Calculated properties

crystal; system; method; remark; core-level Zr 3d binding-energy shift (relative to the same atom without the defect) [eV]
orthorhombic Hf0.5Zr0.5O2(100) on amorphous SiO2; "Zr atom (bonded to 1 N at 1.95 Å and 6 O at 2.12 to 2.37 Å; bonded to the added N; 1.5 Å into the orthorhombic Hf0.5Zr0.5O2 from the interface) at an O vacancy with added N (charge -1; 0.8 Å into the orthorhombic Hf0.5Zr0.5O2 from the interface) in a stack"; r2SCAN ΔSCF on HSE06 geometries; "atoms' shifts narrowly missed their lab check; one small model of the interface; the alloy is an ordered stand-in"; -1.01
amorphous Al2O3 with an amorphous ZrO2 overlayer; "Zr atom (bonded to 6 O at 1.96 to 2.24 Å; 2.5 Å from the defect's centre; 0.7 Å into the amorphous ZrO2 from the interface) at an O vacancy (charge +2; 0.9 Å into the amorphous Al2O3 from the interface) in a stack"; r2SCAN ΔSCF on HSE06 geometries; "atoms' shifts narrowly missed their lab check; one small model of the interface; includes a wider rearrangement of the stack; atoms move off their sites"; -0.09